crystal  system  theory  remark  result
Ti(HF)(NH)F adsorbed on N/Ti-terminated TiN(100)  -  r2SCAN+rVV10//rev-vdW-DF2  the same calculation in rev-vdW-DF2 missed its lab check; some starts fell apart, so it may be short-lived  E_f (vs. Ti(s), HF(g), NH3(g), H2(g)) -3.31 eV
amorphous SiO2 surface bearing 4.1 OH groups per nm²  reaction [C2H5O]* + MoOCl4 → Cl* + [C2H5O]MoOCl3 at a full inhibitor layer of ethanol (bound by EtOH + OH* → C2H5O* + H2O; 3.4 per nm²), lateral cell area 1.45 nm², under 10 Pa of gas  transition-state theory on rev-vdW-DF2//r2SCAN+rVV10  not checked against measurements; an unconfirmed saddle; one patch of a glass that a learned potential made; the slab has a lower form; with estimated vibrations  log10 of the net turnover frequency in s⁻¹ at 250 °C, neglecting competing reactions -6.1; log10 of the net turnover frequency in s⁻¹ at 400 °C, neglecting competing reactions -5.0; log10 of the net turnover frequency in s⁻¹ at 550 °C, neglecting competing reactions -4.2
AlCl2I adsorbed on the Al/Ni-terminated NiAl(110) surface  -  detailed balance with unit sticking on RPBE//rev-vdW-DF2  the same calculation in rev-vdW-DF2 missed its lab check on binding energies; a pose with a barely broken bond is lower; some starts fell apart, so it may be short-lived  log10 k_des (s⁻¹) at 200 °C 9.3; log10 k_des (s⁻¹) at 300 °C 10.6; log10 k_des (s⁻¹) at 400 °C 11.4
interstitial Mg atom in hydrogenated amorphous silicon containing 10 at.% hydrogen  charge state q = 0, arithmetic mean over cells  PBEsol on r2SCAN geometries  not checked against measurements; a learned potential made the glass; a saddle is unconfirmed; charge or spin leaves the guest in some cells; may be too low, as a lower state was found  migration barrier over 10 Å from the lowest-energy site 1.78 eV